{"formula": "Y2Pd5Ga3", "sg": "Cmc21", "xc": "DFT-r2SCAN", "4d-projected local density of states at the Fermi level per eV per yttrium atom": 0.61, "4d-projected local density of states at the Fermi level per eV per palladium atom": 0.18, "4s-projected local density of states at the Fermi level per eV per gallium atom": 0.051, "4p-projected local density of states at the Fermi level per eV per gallium atom": 0.43}
{"formula": "YCoRuB2", "sg": "I-4m2, #119", "xc": "DFT-r2SCAN", "4d-projected local density of states at the Fermi level per eV per yttrium atom": 0.21, "3d-projected local density of states at the Fermi level per eV per cobalt atom": 0.33, "4d-projected local density of states at the Fermi level per eV per ruthenium atom": 0.21, "2p-projected local density of states at the Fermi level per eV per boron atom": 0.098}
{"formula": "Mg4Pd4Pt5", "sg": "I4/m", "xc": "DFT-r2SCAN", "4d-projected local density of states at the Fermi level per eV per palladium atom": 0.44, "5d-projected local density of states at the Fermi level per eV per platinum atom": 0.59}
{"formula": "LaCo5Zn7", "sg": "Imm2", "xc": "DFT-r2SCAN", "5d-projected local density of states at the Fermi level per eV per lanthanum atom": 0.96, "4f-projected local density of states at the Fermi level per eV per lanthanum atom": 0.072, "3d-projected local density of states at the Fermi level per eV per cobalt atom": 0.53, "3d-projected local density of states at the Fermi level per eV per zinc atom": 0.011}
{"formula": "Sr2Pt3AgIn4", "sg": "P-4m2, #115", "xc": "DFT-r2SCAN", "4d-projected local density of states at the Fermi level per eV per strontium atom": 0.46, "5d-projected local density of states at the Fermi level per eV per platinum atom": 0.27, "4d-projected local density of states at the Fermi level per eV per silver atom": 0.054, "5s-projected local density of states at the Fermi level per eV per indium atom": 0.071, "5p-projected local density of states at the Fermi level per eV per indium atom": 0.55}
{"formula": "TbAl2Ge2", "sg": "P-3m1, #164", "xc": "DFT-r2SCAN", "5d-projected local density of states at the Fermi level per eV per terbium atom": 0.65, "3p-projected local density of states at the Fermi level per eV per aluminum atom": 0.12, "4s-projected local density of states at the Fermi level per eV per germanium atom": 0.036, "4p-projected local density of states at the Fermi level per eV per germanium atom": 0.10}
{"formula": "Sc5Se6", "sg": "C2/m", "xc": "DFT-r2SCAN", "3d-projected local density of states at the Fermi level per eV per scandium atom": 0.93, "4p-projected local density of states at the Fermi level per eV per selenium atom": 0.067}
{"formula": "Y4Co2InGe4", "sg": "C2/m, #12", "xc": "DFT-r2SCAN", "4d-projected local density of states at the Fermi level per eV per yttrium atom": 0.36, "3d-projected local density of states at the Fermi level per eV per cobalt atom": 0.50, "5s-projected local density of states at the Fermi level per eV per indium atom": 0.006, "5p-projected local density of states at the Fermi level per eV per indium atom": 0.20, "4s-projected local density of states at the Fermi level per eV per germanium atom": 0.010, "4p-projected local density of states at the Fermi level per eV per germanium atom": 0.14}
{"formula": "SrAu2GaGe", "sg": "P4/nmm, #129", "xc": "DFT-r2SCAN", "4d-projected local density of states at the Fermi level per eV per strontium atom": 0.45, "5d-projected local density of states at the Fermi level per eV per gold atom": 0.12, "4s-projected local density of states at the Fermi level per eV per gallium atom": 0.056, "4p-projected local density of states at the Fermi level per eV per gallium atom": 0.44, "4s-projected local density of states at the Fermi level per eV per germanium atom": 0.045, "4p-projected local density of states at the Fermi level per eV per germanium atom": 0.61}
{"formula": "Ca4ScS5", "sg": "I4/mmm, #139", "xc": "DFT-r2SCAN", "3d-projected local density of states at the Fermi level per eV per calcium atom": 0.12, "3d-projected local density of states at the Fermi level per eV per scandium atom": 1.27, "3p-projected local density of states at the Fermi level per eV per sulfur atom": 0.025}
{"formula": "Ca2Zn2In", "sg": "C2/m, #12", "xc": "DFT-r2SCAN", "3d-projected local density of states at the Fermi level per eV per calcium atom": 0.60, "3d-projected local density of states at the Fermi level per eV per zinc atom": 0.008, "5s-projected local density of states at the Fermi level per eV per indium atom": 0.032, "5p-projected local density of states at the Fermi level per eV per indium atom": 0.68}
{"formula": "Ca2RhPdN", "sg": "P4/mmm, #123", "xc": "DFT-r2SCAN", "3d-projected local density of states at the Fermi level per eV per calcium atom": 0.22, "4d-projected local density of states at the Fermi level per eV per rhodium atom": 0.68, "4d-projected local density of states at the Fermi level per eV per palladium atom": 0.20, "2p-projected local density of states at the Fermi level per eV per nitrogen atom": 0.29}